Calculated properties

According to LAK on r2SCAN geometries, a Ga atom (with a share of the trapped electrons; neighbours O at 1.86, 1.94, 1.94 and 2.12 Å; nearest metal Ga at 2.54 Å; 1.7 Å from the defect) at an O vacancy (charge 0; the missing O was bonded to 3 Ga; nearest metals Ga at 1.5 Å, Ga at 1.7 Å, Ga at 2.0 Å, Ga at 2.8 Å and Ga at 3.1 Å) in Ga$_{2}$O$_{3}$ in the amorphous phase (remark: such values missed their lab check; a learned potential made the glass) has a ⁷¹Ga QCC (C_Q) of -16.2 MHz and a quadrupolar asymmetry of 0.54.
At the LAK on r2SCAN geometries level, a Ga atom (bonded to 4 O; 2.88 Å from the defect) at an O vacancy (charge +2; the missing O was bonded to 2 In, 1 Ga and 1 Zn; nearest metals In at 2.4 Å, In at 2.5 Å, Zn at 2.5 Å, Ga at 2.9 Å and Ga at 3.4 Å) in a-InGaZnO$_{4}$ (cooling rate 3 K/ps) (remark: such values missed their lab check; a learned potential made the glass) shows a ⁷¹Ga QCC (C_Q) of 22.1 MHz.
At the HSE06 on r2SCAN geometries level, a Ga atom (bonded to 4 O; 3.74 Å from the defect) at an O vacancy (charge +2; the missing O was bonded to 4 In; nearest metals In at 2.3 Å, In at 2.3 Å, In at 2.5 Å, In at 3.0 Å and In at 3.2 Å) in amorphous InGaO_x (In/Ga = 3/1) (remark: such values missed their lab check; a learned potential made the glass; includes a lasting rearrangement of the glass) shows a ⁷¹Ga QCC (C_Q) of 13.8 MHz.
According to HSE06 on r2SCAN geometries, a Ga atom (bonded to 4 O; 2.95 Å from the defect) at an O vacancy holding two H (charge 0; as two H on metals; the missing O was bonded to 2 Ga and 1 Zn; nearest metals Ga at 1.7 Å, Zn at 1.9 Å, Ga at 2.9 Å, Zn at 3.4 Å and Zn at 3.6 Å) in amorphous GaZnO_x (Ga/Zn = 1/5) (remark: such values missed their lab check; a learned potential made the glass; includes a lasting rearrangement of the glass; the sign means little, as η is near 1) has a ⁷¹Ga QCC (C_Q) of 15.6 MHz.
According to HSE06 on r2SCAN geometries, a Ga atom (bonded to 5 O; 3.86 Å from the defect) at interstitial H (charge -1; as a hydroxyl; nearest metals Zn at 2.4 Å, Zn at 2.5 Å, Zn at 2.8 Å, In at 2.9 Å and Ga at 2.9 Å) in amorphous phase of In-Ga-Zn-O with 1:3:2 cation stoichiometry (remark: such values missed their lab check; a learned potential made the glass; metals trap two of the electrons, and in HSE06 such forms are almost never as stable as charge +1) has a ⁷¹Ga QCC (C_Q) of -13.4 MHz.
According to r2SCAN, a Ga atom (bonded to 4 O and 1 H; to 4 O without the defect; 2.11 Å from the defect) at interstitial H (charge -1; as H on metal; nearest metals In at 2.0 Å, Ga at 2.1 Å, In at 2.2 Å, Ga at 2.6 Å and Ga at 3.0 Å) in amorphous phase of In-Ga-Zn-O with 2:2:1 cation stoichiometry (remark: such values missed their lab check; a learned potential made the glass; usually not the lowest form at this charge) has a ⁷¹Ga QCC (C_Q) of -15.8 MHz and a quadrupolar asymmetry of 0.36.
According to HSE06 on r2SCAN geometries, a Ga atom (with a share of the trapped electrons; neighbours O at 1.92, 1.92 and 1.97 Å; nearest metal Zn at 2.57 Å; 1.65 Å from the defect) at an O vacancy (charge 0; the missing O was bonded to 1 Ga and 3 Zn; nearest metals Zn at 1.5 Å, Ga at 1.7 Å, Zn at 2.0 Å, Zn at 3.1 Å and Zn at 3.2 Å) in amorphous GaZnO_x (Ga/Zn = 1/2) (remark: such values missed their lab check; a learned potential made the glass) has a ⁷¹Ga QCC (C_Q) of -23.6 MHz and a quadrupolar asymmetry of 0.25.
According to LAK on r2SCAN geometries, a Ga atom (bonded to 6 O; to 5 O without the defect; 3.86 Å from the defect) at interstitial H (charge -1; as H on metal; nearest metals Zn at 1.6 Å, Zn at 2.0 Å, Ga at 2.5 Å, In at 3.2 Å and In at 3.2 Å) in amorphous phase of In-Ga-Zn-O with 4:2:3 cation stoichiometry (remark: such values missed their lab check; a learned potential made the glass; usually not the lowest form at this charge) has a ⁷¹Ga QCC (C_Q) of 20.5 MHz.
According to HSE06 on r2SCAN geometries, a Ga atom (bonded to 5 O; 3.89 Å from the defect) at an O vacancy (charge +2; the missing O was bonded to 4 In; nearest metals In at 2.1 Å, In at 2.2 Å, In at 2.6 Å, In at 2.9 Å and In at 3.5 Å) in amorphous In-Ga-Zn oxide (In:Ga:Zn = 2:1:1) (remark: such values missed their lab check; a learned potential made the glass) has a ⁷¹Ga QCC (C_Q) of 3.1 MHz.
At the LAK on r2SCAN geometries level, a Ga atom (bonded to 4 O; to 5 O without the defect; 3.35 Å from the defect) at interstitial H (charge -1; as H on metal; nearest metals Zn at 1.7 Å, Zn at 1.7 Å, In at 3.0 Å, In at 3.2 Å and Ga at 3.3 Å) in amorphous phase of In-Ga-Zn-O with 3:1:2 cation stoichiometry (remark: such values missed their lab check; a learned potential made the glass; the structure isn't a minimum in HSE06; usually not the lowest form at this charge; includes a lasting rearrangement of the glass) shows a ⁷¹Ga QCC (C_Q) of -13.2 MHz.
At the r2SCAN level, a Ga atom (bonded to 4 O at 1.81 to 1.92 Å) in amorphous InGaO_x (In/Ga = 1/1) (defect-free, quenched sample 4) (remark: such values missed their lab check; a learned potential made the glass) shows a ⁷¹Ga QCC (C_Q) of 21.1 MHz and a quadrupolar asymmetry of 0.44.
According to HSE06 on r2SCAN geometries, a Ga atom (bonded to 4 O and 1 H; to 4 O without the defect; 1.79 Å from the defect) at interstitial H (charge -1; as H on metal; nearest metals Zn at 1.6 Å, Ga at 1.8 Å, Ga at 2.7 Å, Ga at 3.4 Å and Ga at 3.4 Å) in amorphous phase of In-Ga-Zn-O with 1:4:1 cation stoichiometry (remark: such values missed their lab check; a learned potential made the glass; usually not the lowest form at this charge) has a ⁷¹Ga QCC (C_Q) of 9.9 MHz.